At the r²SCAN level, Zn_In in bixbyite In₂O₃ (space group Ia3̄) (at the 24d position, 6 × O at ⟨d⟩ = 2.19 Å) shows a shortest Zn–O separation, defect charge -1 of 2.08 Å and an off-centre displacement of the Zn atom at charge -1 of 0.02 Å.